| Compound | Case | Method | Remark | Result |
|---|---|---|---|---|
| the gas-phase dissociative ionization e⁻ + RhO(OH)2 → RhO(OH) + OH⁺ + 2 e⁻ | - | B2GP-PLYP-D3(BJ)//ωB97X-D3(BJ) | not checked against measurements | thermodynamic threshold energy at 0 K 16.05 eV |
| AbA BcB-stacked parallel heterobilayer of MoSe<sub>2</sub> atop WSe<sub>2</sub> | sites lettered from the bottom, anions in capitals, strained to a common lattice | r2SCAN+rVV10 | not checked against measurements | calculated band gap 1.33 eV |
| H-elimination step cyclo[CCCH<sub>2</sub>CHCHCHCH<sub>2</sub>CH]* → cyclo[CCCH<sub>2</sub>CHCHCCH<sub>2</sub>CH]* + H* on an Rh(211) slab | - | harmonic transition-state theory on optB88-vdW//rev-vdW-DF2 | the same calculation in rev-vdW-DF2 missed its lab check on barriers | log10 of the forward rate coefficient in s⁻¹ at 200 °C 3.0; log10 of the forward rate coefficient in s⁻¹ at 300 °C 4.8; log10 of the forward rate coefficient in s⁻¹ at 400 °C 6.0; common logarithm of the rate constant of the back reaction in s⁻¹ per site, at 300 °C and unit coverages 7.2 |
| amorphous gallium zinc oxide with an atomic Ga:Zn ratio of 1:5 | O atom (bonded to 1 Ga and 2 Zn; 2.49 Å from the defect) at an O vacancy holding one H (charge -1; as H on metal; the missing O was bonded to 1 Ga and 3 Zn; nearest metals Zn at 1.4 Å, Zn at 1.9 Å, Zn at 2.0 Å, Ga at 2.3 Å and Zn at 3.3 Å) | LAK on r2SCAN geometries | such values missed their lab check; a learned potential made the glass; it may ionize in a larger cell; metals trap two of the electrons, and in HSE06 such forms are almost never as stable as charge +1 | C_Q (e²qQ/h) of ¹⁷O 3.17 MHz |